Computed values

| crystal | symmetry | functional | theoretical energy band gap [eV] | experiment |
|---|---|---|---|---|
| β-FeP4 | C2/c | HSE | 1.73 | FeP4 (monoclinic, P21/c): band gap 0.32 eV (300 K, thermal gap, twice the resistivity activation energy, resistivity vs temperature) |
| Hg5 S12 Zn7 | No. 4 | r²SCANh | 1.89 | - |
| KGa5SnP6 | P3m1 | HSE | 0.89 | - |
| Pd2PtAl6 | P4/mmm | r²SCAN | 0.00 | - |